Simulation summary

With BLYP, we obtain for NaCdP (P63mc) a lowest optical phonon at the zone centre (negative if imaginary) of 30.40 cm⁻¹.